Calculated properties

With r²SCAN, we obtain for substitutional Y on the W site in amorphous WSi$_2$ (averaged over sites) (remark: not checked against measurements; a learned potential made the glass) an E$_{sub}$ with μ_Y and μ_W set to the bulk elements of 0.35 eV. With rev-vdW-DF2, we obtain for Rh in place of one Ni atom 0.7 Å below the Ni-terminated δ-Ni2Si(100) surface (axes b < a < c) (remark: this method missed its lab check on pure metals; the clean slab may be magnetic) a reaction energy for substituting Rh for Ni, consuming solid Rh and forming ferromagnetic solid Ni of -0.12 eV. With RPBE on rescaled rev-vdW-DF2 geometries, we obtain for one Ru atom filling a single Si vacancy 5.4 Å beneath the Sc-terminated (010) facet of ScSi (cell axes ordered c < a < b) (remark: the same calculation in rev-vdW-DF2 missed its lab check on pure metals; run without spin, though it may be magnetic) a Ru_Si defect formation energy with chemical potentials from solid Ru and solid Si of 1.20 eV. Calculations on Pd in place of one Mo atom in the top plane of the stepped Mo(321) surface with BEEF-vdW on rescaled rev-vdW-DF2 geometries (remark: the same calculation in rev-vdW-DF2 missed its lab check on pure metals) yield a Pd_Mo defect formation energy with chemical potentials from solid Pd and solid Mo of -0.83 eV and a solute segregation energy (zero at the corresponding site 4.0 Å deep, negative where this site is more stable) of -1.72 eV. With r²SCAN+rVV10 on rescaled rev-vdW-DF2 geometries, we obtain for the Ti$_5$Si$_3$(0001) slab with one Pt atom substituted at the Si site 2.6 Å below its Si/Ti-terminated surface (remark: the same calculation in rev-vdW-DF2 missed its lab check on pure metals; the slab may have a lower magnetic state) a Pt_Si defect formation energy with chemical potentials from solid Pt and solid Si of 0.12 eV and a solute segregation energy (zero at the corresponding site 5.1 Å deep, negative where this site is more stable) of -0.32 eV. Calculations on substitutional V on the Zr site in amorphous Cu$_{50}$Zr$_{50}$ (averaged over sites) with PBEsol on r²SCAN geometries (remark: not checked against measurements; a learned potential made the glass; only 1 site gave a value) yield an E$_{sub}$ with μ_V and μ_Zr set to the bulk elements of 0.97 eV. Calculations on a single Nb-for-Si substitution 3.3 Å under the mixed Ni–Si termination of NiSi(010) (indices refer to a cell with b < a < c) with BEEF-vdW on rescaled rev-vdW-DF2 geometries (remark: the same calculation in rev-vdW-DF2 missed its lab check on pure metals) yield a Nb_Si defect formation energy with chemical potentials from solid Nb and solid Si of 1.19 eV and a solute segregation energy (zero at the corresponding site 5.0 Å deep, negative where this site is more stable) of -0.68 eV. With BEEF-vdW on rescaled rev-vdW-DF2 geometries, we obtain for the Si-terminated (021) surface of C49-TiSi$_2$ containing one Mg-on-Ti point defect at a depth of 4.5 Å (lattice constants in the order a < c < b) (remark: the same calculation in rev-vdW-DF2 missed its lab check on pure metals; the real surface would probably be partly covered by its own adatoms) a Mg_Ti defect formation energy with chemical potentials from solid Mg and solid Ti of 2.92 eV.